First-principles data

Within ωB97M-V without VV10//ωB97X-D3(BJ), gaseous SiCl2(OSiH3) (name: dichloro(siloxo)silicon) (remark: not checked against measurements) is found to have an orientationally averaged static electronic polarizability of 12.4 Å³. Within ωB97M-V without VV10//ωB97X-D3(BJ), gaseous SnH(NH2)3 (name: triamidohydridotin) (remark: not checked against measurements) is found to have an orientationally averaged static electronic polarizability of 10.1 Å³. gaseous GeHMe2Cl (name: chlorodimethylgermane) was studied in ωB97M-V without VV10//ωB97X-D3(BJ) (remark: not checked against measurements), where its orientationally averaged static electronic polarizability equals 10.6 Å³. Within ωB97M-V without VV10//ωB97X-D3(BJ), gaseous TeF3 (name: tellurium trifluoride) (remark: not checked against measurements) is found to have an orientationally averaged static electronic polarizability of 5.75 Å³. Within ωB97M-V without VV10//ωB97X-D3(BJ), gaseous RhCl2(NH2) (name: amidodichlororhodium) (remark: not checked against measurements; a ground state's spin is unsure) is found to have an orientationally averaged static electronic polarizability of 11.9 Å³. Within ωB97M-V without VV10//ωB97X-D3(BJ), gaseous GeH3(OH) (name: hydroxygermane) (remark: not checked against measurements) is found to have an orientationally averaged static electronic polarizability of 5.52 Å³. Within ωB97M-V without VV10//ωB97X-D3(BJ), gaseous Ti(NCO)4 (name: tetrakis(isocyanato)titanium) (remark: not checked against measurements) is found to have an orientationally averaged static electronic polarizability of 21.1 Å³. gaseous SiMe3(OAc) (name: (acetato)trimethylsilane) was studied in ωB97M-V without VV10//ωB97X-D3(BJ) (remark: not checked against measurements), where its orientationally averaged static electronic polarizability equals 13.8 Å³. Within ωB97M-V without VV10//ωB97X-D3(BJ), gaseous ZrH2Cl2 (name: dichlorodihydridozirconium) (remark: not checked against measurements) is found to have an orientationally averaged static electronic polarizability of 10.9 Å³. Within ωB97M-V without VV10//ωB97X-D3(BJ), gaseous SiHClBrI (name: bromochloroiodosilane) (remark: not checked against measurements) is found to have an orientationally averaged static electronic polarizability of 14.1 Å³. Within ωB97M-V without VV10//ωB97X-D3(BJ), gaseous CoCl2(AsH3) (name: (arsine)dichlorocobalt) (remark: not checked against measurements) is found to have an orientationally averaged static electronic polarizability of 13.3 Å³. Within ωB97M-V without VV10//ωB97X-D3(BJ), gaseous RuCl2(NH2) (name: amidodichlororuthenium) (remark: not checked against measurements) is found to have an orientationally averaged static electronic polarizability of 11.7 Å³. Within ωB97M-V without VV10//ωB97X-D3(BJ), gaseous Rh(acac)(chd) (name: (acetylacetonato)(1,3-cyclohexadiene)rhodium) (remark: not checked against measurements) is found to have an orientationally averaged static electronic polarizability of 25.6 Å³. Within ωB97M-V without VV10//ωB97X-D3(BJ), gaseous GeN (name: germanium mononitride) (remark: not checked against measurements) is found to have an orientationally averaged static electronic polarizability of 9.30 Å³. gaseous TaS2 (name: tantalum disulfide) was studied in ωB97M-V without VV10//ωB97X-D3(BJ) (remark: not checked against measurements), where its orientationally averaged static electronic polarizability equals 15.1 Å³. Within ωB97M-V without VV10//ωB97X-D3(BJ), gaseous MoCl2(PMe3)2 (name: dichlorobis(trimethylphosphine)molybdenum) (remark: not checked against measurements; a ground state's spin is unsure) is found to have an orientationally averaged static electronic polarizability of 29.8 Å³. Within ωB97M-V without VV10//ωB97X-D3(BJ), gaseous Ge(SiCl3)Cl3 (name: trichloro(trichlorosilyl)germane) (remark: not checked against measurements) is found to have an orientationally averaged static electronic polarizability of 20.4 Å³. gaseous BMe2(OAc) (name: (acetato)dimethylborane) was studied in ωB97M-V without VV10//ωB97X-D3(BJ) (remark: not checked against measurements), where its orientationally averaged static electronic polarizability equals 10.4 Å³. Within ωB97M-V without VV10//ωB97X-D3(BJ), gaseous Ta(vinyl)F4 (name: tetrafluoro(vinyl)tantalum) (remark: not checked against measurements) is found to have an orientationally averaged static electronic polarizability of 9.86 Å³. Within ωB97M-V without VV10//ωB97X-D3(BJ), gaseous SnCl3(StBu) (name: (tert-butanethiolato)trichlorotin) (remark: not checked against measurements) is found to have an orientationally averaged static electronic polarizability of 22.5 Å³. Within ωB97M-V without VV10//ωB97X-D3(BJ), gaseous MnCp(NH2) (name: amido(cyclopentadienyl)manganese) (remark: not checked against measurements) is found to have an orientationally averaged static electronic polarizability of 13.5 Å³. Within ωB97M-V without VV10//ωB97X-D3(BJ), gaseous AlMeEt (name: ethyl(methyl)aluminium) (remark: not checked against measurements) is found to have an orientationally averaged static electronic polarizability of 12.4 Å³. gaseous SH(OEt) (name: ethoxohydridosulfur) was studied in ωB97M-V without VV10//ωB97X-D3(BJ) (remark: not checked against measurements), where its orientationally averaged static electronic polarizability equals 8.06 Å³. Within ωB97M-V without VV10//ωB97X-D3(BJ), gaseous PH(OH) (name: hydrido(hydroxo)phosphorus) (remark: not checked against measurements) is found to have an orientationally averaged static electronic polarizability of 4.98 Å³. Within ωB97M-V without VV10//ωB97X-D3(BJ), gaseous InCl3 (name: indium trichloride) (remark: not checked against measurements) is found to have an orientationally averaged static electronic polarizability of 11.4 Å³. gaseous SnH2I (name: dihydridoiodotin) was studied in ωB97M-V without VV10//ωB97X-D3(BJ) (remark: not checked against measurements), where its orientationally averaged static electronic polarizability equals 12.1 Å³. Within ωB97M-V without VV10//ωB97X-D3(BJ), gaseous WSF4 (name: tetrafluorosulfidotungsten) (remark: not checked against measurements) is found to have an orientationally averaged static electronic polarizability of 9.04 Å³. gaseous InCl(OH) (name: chloro(hydroxo)indium) was studied in ωB97M-V without VV10//ωB97X-D3(BJ) (remark: not checked against measurements), where its orientationally averaged static electronic polarizability equals 9.15 Å³. gaseous Al(allyl) (name: (allyl)aluminium) was studied in ωB97M-V without VV10//ωB97X-D3(BJ) (remark: not checked against measurements), where its orientationally averaged static electronic polarizability equals 11.8 Å³. Within ωB97M-V without VV10//ωB97X-D3(BJ), gaseous CFClBrI (name: bromochlorofluoroiodomethane) (remark: not checked against measurements) is found to have an orientationally averaged static electronic polarizability of 12.5 Å³. Within ωB97M-V without VV10//ωB97X-D3(BJ), gaseous TeI4 (name: tellurium tetraiodide) (remark: not checked against measurements) is found to have an orientationally averaged static electronic polarizability of 30.9 Å³. gaseous Ru(CO)4(NH3) (name: amminetetracarbonylruthenium) was studied in ωB97M-V without VV10//ωB97X-D3(BJ) (remark: not checked against measurements), where its orientationally averaged static electronic polarizability equals 16.6 Å³.